* amorphous In-Ga oxide (In:Ga = 2:1), O atom (bonded to 3 In; 1.90 Å from the defect) at interstitial H (charge -1; as a hydroxyl; nearest metals Ga at 2.5 Å, In at 2.7 Å, In at 2.8 Å, In at 3.0 Å and In at 3.1 Å): DFT-r2SCAN (remark: not checked against measurements; a learned potential made the glass; it may ionize in a larger cell; metals trap two of the electrons, and in HSE06 such forms are almost never as stable as charge +1; includes a lasting rearrangement of the glass; without the cell's charged background, about 0.2 eV higher per unit of positive charge; with the core hole its sign may differ) initial-state O 1s core-level shift (CLS) from the mean O binding energy in the defect-free film -0.14 eV, initial-state O 1s core-level binding energy shift relative to the same atom in the defect-free structure 0.11 eV
* amorphous phase of In-Ga-Zn-O with 3:2:1 cation stoichiometry, O atom (bonded to 1 In and 3 Zn; 3.93 Å from the defect) at interstitial H (charge -1; as H on metal; nearest metals Zn at 1.8 Å, In at 1.9 Å, Ga at 2.6 Å, Ga at 3.0 Å and In at 3.0 Å): DFT-r2SCAN (remark: not checked against measurements; a learned potential made the glass; usually not the lowest form at this charge; without the cell's charged background, about 0.2 eV higher per unit of positive charge; with the core hole its sign may differ) initial-state O 1s core-level shift (CLS) from the mean O binding energy in the defect-free film 0.15 eV, initial-state O 1s core-level binding energy shift relative to the same atom in the defect-free structure -0.01 eV
* amorphous In-Zn oxide (In:Zn = 1:2), O atom (neighbours Zn at 1.94 Å (which has 4 O), Zn at 2.06 Å (4 O), Zn at 2.07 Å (4 O), In at 2.19 Å (5 O); 1.76 Å from the defect) at an O vacancy holding one H (charge +1; as H on metal; the missing O was bonded to 2 In and 2 Zn; nearest metals Zn at 1.9 Å, In at 2.0 Å, Zn at 2.3 Å, In at 2.4 Å and Zn at 3.3 Å): DFT-r2SCAN (remark: not checked against measurements; a learned potential made the glass; without the cell's charged background, about 0.2 eV higher per unit of positive charge; with the core hole its sign may differ) initial-state O 1s core-level shift (CLS) from the mean O binding energy in the defect-free film 0.22 eV, initial-state O 1s core-level binding energy shift relative to the same atom in the defect-free structure 0.41 eV
* a-InGaO (In:Ga = 1:2), O atom (bonded to 2 In and 1 Ga; 2.66 Å from the defect) at interstitial H (charge -1; as a hydroxyl; nearest metals Ga at 2.4 Å, Ga at 2.4 Å, Ga at 2.5 Å, In at 2.6 Å and Ga at 3.1 Å): DFT-r2SCAN (remark: not checked against measurements; a learned potential made the glass; metals trap two of the electrons, and in HSE06 such forms are almost never as stable as charge +1; includes a lasting rearrangement of the glass; without the cell's charged background, about 0.2 eV higher per unit of positive charge; with the core hole its sign may differ) initial-state O 1s core-level shift (CLS) from the mean O binding energy in the defect-free film -0.28 eV, initial-state O 1s core-level binding energy shift relative to the same atom in the defect-free structure 0.05 eV
* Ga₂O₃ in the amorphous phase, O atom (bonded to 3 Ga; 3.44 Å from the defect) (the higher in shift of 2 such) at an O vacancy (charge +2; the missing O was bonded to 3 Ga; nearest metals Ga at 2.1 Å, Ga at 2.2 Å, Ga at 3.0 Å, Ga at 3.1 Å and Ga at 3.3 Å): DFT-r2SCAN (remark: not checked against measurements; a learned potential made the glass; without the cell's charged background, about 0.2 eV higher per unit of positive charge; with the core hole its sign may differ) initial-state O 1s core-level shift (CLS) from the mean O binding energy in the defect-free film 0.84 eV, initial-state O 1s core-level binding energy shift relative to the same atom in the defect-free structure 0.18 eV
* a-InGaO (In:Ga = 1:5), O atom (bonded to 2 In and 1 Ga; 3.89 Å from the defect) at interstitial H (charge +1; as a hydroxyl; nearest metals Ga at 2.4 Å, Ga at 2.5 Å, Ga at 2.6 Å, Ga at 2.8 Å and Ga at 3.1 Å): DFT-r2SCAN (remark: not checked against measurements; a learned potential made the glass; includes a lasting rearrangement of the glass; without the cell's charged background, about 0.2 eV higher per unit of positive charge; with the core hole its sign may differ) initial-state O 1s core-level shift (CLS) from the mean O binding energy in the defect-free film -0.60 eV, initial-state O 1s core-level binding energy shift relative to the same atom in the defect-free structure -0.07 eV
* amorphous phase of In-Ga-Zn-O with 1:2:1 cation stoichiometry, O atom (bonded to 1 In, 2 Ga and 1 Zn; to 2 Ga and 1 Zn without the defect; 2.78 Å from the defect) at an O vacancy holding one H (charge +1; as H on metal; the missing O was bonded to 1 In and 2 Ga; nearest metals Ga at 1.9 Å, In at 2.1 Å, Ga at 2.4 Å, Zn at 2.8 Å and In at 3.6 Å): DFT-r2SCAN (remark: not checked against measurements; a learned potential made the glass; without the cell's charged background, about 0.2 eV higher per unit of positive charge; with the core hole its sign may differ) initial-state O 1s core-level shift (CLS) from the mean O binding energy in the defect-free film 0.36 eV, initial-state O 1s core-level binding energy shift relative to the same atom in the defect-free structure 0.50 eV
* a-GaZnO (Ga:Zn = 2:1), O atom (bonded to 1 Ga and 2 Zn; 3.23 Å from the defect) at interstitial H (charge -1; as a hydroxyl; nearest metals Ga at 2.4 Å, Ga at 2.5 Å, Ga at 2.6 Å, Ga at 2.8 Å and Zn at 3.0 Å): DFT-r2SCAN (remark: not checked against measurements; a learned potential made the glass; metals trap two of the electrons; includes a lasting rearrangement of the glass; without the cell's charged background, about 0.2 eV higher per unit of positive charge; with the core hole its sign may differ) initial-state O 1s core-level shift (CLS) from the mean O binding energy in the defect-free film -1.33 eV, initial-state O 1s core-level binding energy shift relative to the same atom in the defect-free structure 0.05 eV